Simulation summary

With r2SCAN, we obtain for substitutional Mn on the Si site at the 90° Shockley partial dislocation in Si (space group Fd-3m) (Burgers vector 1/6⟨112⟩, line along ⟨110⟩, glide plane (111), core structure: glide set, with the double-period reconstruction, one defect per 15.4 Å of line) a d_min(Mn–X) in bulk, X = any neighboring atom, charge state 0 of 2.41 Å, a Löwdin charge of Mn in the bulk, charge state 0 of 0.85 e, a Hirshfeld moment on the Mn atom in the bulk crystal (q = 0) of 3.49 μ_B and a relaxation volume Ω_rel in the bulk for charge state 0 of 2.8 Å3.